Simulation summary

- amorphous HfO2 surface with an OH density of 6.7 nm⁻², trimethylindium adsorbed on a full inhibitor layer of (dimethylamino)trimethylsilane (bound by SiMe3(NMe2) + H* → SiC3H9* + C2H7N; 2.5 per nm²), cell footprint 1.19 nm², gas pressure set to 10 Pa: transition-state theory on rev-vdW-DF2//r2SCAN+rVV10 (remark: not checked against measurements; one patch of a glass that a learned potential made; with estimated vibrations) lg θ_eq for molecular adsorption at 250 °C, with no reactions considered -13.7